Computed values

According to HSE06 at r²SCAN's lattice, B on Si's site next to Sn on Si's site in diamond cubic Si (Fd-3m) (charge -1, C3v symmetry, local vibrational mode: the 2nd highest of 2) has a harmonic frequency calculated in the 64-atom host supercell with one k-point of 555 cm^-1.
According to HSE06-D3(BJ), the band of the symmetric N-H stretch of NH2 bonded to Si (4 modes per cell) at the reacting site after the step N-H* + HfCl4 → N-HfCl3* + HCl on (101) surface of α-cristobalite SiO2 with 4.9 NH2 groups per nm² (1.6 nm² supercell) (remark: such values missed their lab check in r2SCAN+rVV10; one of several forms of this termination; the product may have lower forms) has an intensity-weighted mean harmonic frequency of 3520 cm^-1.